DFT results

| formula | symmetry | functional | electron λ_mfp (300 K, r2SCAN, any SOC correction applied) [nm] | electron-phonon resistivity ρe-ph at T = 300 K [μΩ·cm] |
|---|---|---|---|---|
| Cu7Zn2Al | Cmmm | phonons alone in r²SCAN, at 300 K | 20.6 | 4.15 |